NbPtSi2 [P4/nmm, tetragonal] (keeping the NbNiSi2 lattice) was studied in PBEsol+SOC, where its density of states within about 0.2 eV of the Fermi level equals 0.446 states/eV per atom.